First-principles data

With r²SCAN+rVV10, we obtain for Sc5Te4 (I4/m) (remark: the magnetic order is undecided) a net moment of 0.47 μB/atom.